compound & symmetry & theory & average imaginary part of the interband relative permittivity (800–2500 nm) \\
\hline
CaYGa3 & Cmcm & r2SCAN meta-GGA & 20 \\
YPd6Cu & P4/mmm & r2SCAN meta-GGA & 39 \\
CoIr2 & P-3m1 & r2SCAN meta-GGA & 88 \\
Ba2Pd2Cu & C2/c & r2SCAN meta-GGA & 25 \\
Nb3VMn2 & P4/mmm & r2SCAN meta-GGA & 39 \\
La2AlSi2 & Pbam & r2SCAN meta-GGA & 32 \\
Au4InGa2 & R-3m & r2SCAN meta-GGA & 52 \\
Mg4Pd2PtAu & R-3m & r2SCAN meta-GGA & 23 \\
TiPd5Sb & P4/mmm & r2SCAN meta-GGA & 44 \\
CrRhAl5 & P4/mmm & r2SCAN meta-GGA & 25 \\
CuZn4 & I4/m & r2SCAN meta-GGA & 28 \\
La4PtPTe2 & P2/m & r²SCAN+rVV10 & 11 \\
NiCu6 & R-3m & r2SCAN meta-GGA & 28 \\
Li2CdSb & Fm-3m & r2SCAN meta-GGA & 1.1 \\
HfVAl2 & P4/mmm & r2SCAN meta-GGA & 37 \\
SrPdP & I41md & r2SCAN meta-GGA & 9.7 \\
Sc4SnTe4 & C2/m & r²SCAN+rVV10 & 9.0 \\
Ta5GaGe2 & I4/mcm & r2SCAN meta-GGA & 42 \\
Mg2PdSn2 & I41/amd & r2SCAN meta-GGA & 24 \\
LaSbSe & Imm2 & r²SCAN+rVV10 & 15 \\
YAuAl4Ge2 & R-3m & r2SCAN meta-GGA & 13 \\
V2H & C2/m & r2SCAN meta-GGA & 29 \\
HfTa6Sn6 & P6/mmm & r2SCAN meta-GGA & 36 \\
Sc6Ru5Pd & Immm & r2SCAN meta-GGA & 19 \\
Ba4HfNb9O18 & P4/mmm & r2SCAN meta-GGA & 7.1 \\
Ba2LaPd9 & R-3m & r2SCAN meta-GGA & 28 \\
Sr2NiSn2 & C2/m & r2SCAN meta-GGA & 17 \\
FeNi5Pd2 & I4/mmm & r2SCAN meta-GGA & 53 \\
Hf3NiPd2Al3 & P-62m & r2SCAN meta-GGA & 31 \\
ZrTa4Ru5 & P4/mmm & r2SCAN meta-GGA & 35 \\
CaZrPd6 & P4/mmm & r2SCAN meta-GGA & 11 \\
Ba3NiC4 & C2/m & r2SCAN meta-GGA & 9.5 \\